Simulation summary

Calculations on ZnCr2O4 (Fd-3m) with r²SCAN+U (remark: with HSE06's ε∞) yield a highest vibrational frequency at Γ including longitudinal-transverse optical splitting of 716 cm^-1.

Calculations on Be (P63/mmc) with B3LYP (remark: the same as without the splitting, since it has no polar mode) yield a highest vibrational frequency at Γ including longitudinal-transverse optical splitting of 679 cm^-1.

With RPBE, we obtain for wurtzite BeO (P63mc) a highest vibrational frequency at Γ including longitudinal-transverse optical splitting of 1050 cm^-1. Measurements on it find a zone-centre LO phonon of 1095 cm⁻¹ (wurtzite (bromellite), A1).

Calculations on PtSe2 (P-3m1, trigonal) with PBE (remark: it relaxed far from the starting structure) yield a highest vibrational frequency at Γ including longitudinal-transverse optical splitting of 222 cm^-1.

Calculations on rutile MgF2 (P42/mnm) with LDA yield a highest vibrational frequency at Γ including longitudinal-transverse optical splitting of 633 cm^-1.

With r²SCAN+D4, we obtain for delafossite CuFeO2 (R-3m, rhombohedral) (remark: with HSE06's ε∞) a highest vibrational frequency at Γ including longitudinal-transverse optical splitting of 713 cm^-1.

Calculations on inverse spinel NiFe2O4 (Imma, orthorhombic) with PBEsol (remark: the same as without the splitting, since it is a metal in PBEsol) yield a highest vibrational frequency at Γ including longitudinal-transverse optical splitting of 622 cm^-1.

Calculations on BiCu3S3 (P212121, orthorhombic) with revPBE+D3 (remark: it relaxed far from the starting structure) yield a highest vibrational frequency at Γ including longitudinal-transverse optical splitting of 379 cm^-1.

With r2SCAN, we obtain for α-MoO3 a highest vibrational frequency at Γ including longitudinal-transverse optical splitting of 1061 cm^-1.

With r2SCAN, we obtain for matlockite-type BiOBr a highest vibrational frequency at Γ including longitudinal-transverse optical splitting of 522 cm^-1.

With PBE, we obtain for YbVO4 (I41/amd, tetragonal) (remark: the same as without the splitting, since it is a metal in PBE) a highest vibrational frequency at Γ including longitudinal-transverse optical splitting of 866 cm^-1.

With BLYP, we obtain for Ti2AlC MAX phase (remark: the same as without the splitting, since it is a metal in BLYP) a highest vibrational frequency at Γ including longitudinal-transverse optical splitting of 602 cm^-1.

With PBEsol, harmonic, on the crystal relaxed again in that, we obtain for Mn3O4 (I41/amd) a highest vibrational frequency at Γ including longitudinal-transverse optical splitting of 621 cm^-1.

With PBE+U, we obtain for NiWO4 (P2/c, monoclinic) a highest vibrational frequency at Γ including longitudinal-transverse optical splitting of 867 cm^-1.

Calculations on rutile-type MnF2 with revPBE+D3 (remark: D3 may have made this false) yield a highest vibrational frequency at Γ including longitudinal-transverse optical splitting of 466 cm^-1.

With r²SCAN0, we obtain for portlandite Ca(OH)2 a highest vibrational frequency at Γ including longitudinal-transverse optical splitting of 3937 cm^-1.

With HSEsol, we obtain for GaN a highest vibrational frequency at Γ including longitudinal-transverse optical splitting of 766 cm^-1. In the lab, it shows a zone-centre LO phonon of 741 cm⁻¹ (E1, Raman).

Calculations on double perovskite Ba2MgWO6 (Fm-3m, cubic) with LDA yield a highest vibrational frequency at Γ including longitudinal-transverse optical splitting of 825 cm^-1.

Calculations on galena (PbS) with r2SCAN yield a highest vibrational frequency at Γ including longitudinal-transverse optical splitting of 221 cm^-1 and a longitudinal optical phonon frequency at the Γ point of 221 cm^-1. In the lab, it shows a zone-centre LO phonon of 212 cm⁻¹ (cubic).

With PBEsol, we obtain for rutile RuO2 (remark: the same as without the splitting, since it is a metal in PBEsol) a highest vibrational frequency at Γ including longitudinal-transverse optical splitting of 715 cm^-1.

With PBEsol, we obtain for V2AlC MAX phase (remark: the same as without the splitting, since it is a metal in PBEsol) a highest vibrational frequency at Γ including longitudinal-transverse optical splitting of 723 cm^-1.

Calculations on BN (F-43m, cubic) with PBE yield a highest vibrational frequency at Γ including longitudinal-transverse optical splitting of 1262 cm^-1 and a longitudinal optical phonon frequency at the Γ point of 1262 cm^-1. Experimentally, it has a zone-centre LO phonon of 1304 cm⁻¹ (cubic, polycrystal, 300 K, Raman).

With PBE+D3, we obtain for Ag2WO4 (Pnn2, orthorhombic) a highest vibrational frequency at Γ including longitudinal-transverse optical splitting of 862 cm^-1.

Calculations on hcp Zn (P63/mmc) with HSE06+D3 (remark: the same as without the splitting, since it has no polar mode) yield a highest vibrational frequency at Γ including longitudinal-transverse optical splitting of 161 cm^-1.

With LDA, we obtain for Sn4As3 (R-3m, rhombohedral) (remark: the same as without the splitting, since it is a metal in LDA) a highest vibrational frequency at Γ including longitudinal-transverse optical splitting of 168 cm^-1.

With MS2, we obtain for Ti2InC (P63/mmc) (remark: the same as without the splitting, since it is a metal in MS2) a highest vibrational frequency at Γ including longitudinal-transverse optical splitting of 647 cm^-1.

With LDA, we obtain for m-LaVO4 a highest vibrational frequency at Γ including longitudinal-transverse optical splitting of 949 cm^-1.

With PBEsol, harmonic, on the crystal relaxed again in that, we obtain for Cs2AgBiBr6 double perovskite a highest vibrational frequency at Γ including longitudinal-transverse optical splitting of 176 cm^-1.

With HSEsol, we obtain for spinel ZnCo2O4 a highest vibrational frequency at Γ including longitudinal-transverse optical splitting of 767 cm^-1.

Calculations on AlSb with HSE06+D3 yield a highest vibrational frequency at Γ including longitudinal-transverse optical splitting of 353 cm^-1 and a longitudinal optical phonon frequency at the Γ point of 353 cm^-1. In the lab, AlSb (F-43m) shows a zone-centre LO phonon of 340 cm⁻¹ (300 K).

With HSEsol, we obtain for rock-salt RbI a highest vibrational frequency at Γ including longitudinal-transverse optical splitting of 102 cm^-1 and a longitudinal optical phonon frequency at the Γ point of 102 cm^-1. In the lab, it shows a zone-centre LO phonon of 106 cm⁻¹ (NaCl structure, hyper-Raman).

With optB86b-vdW, we obtain for stannite Cu2ZnSnSe4 (remark: the same as without the splitting, since it is a metal in optB86b-vdW) a highest vibrational frequency at Γ including longitudinal-transverse optical splitting of 218 cm^-1.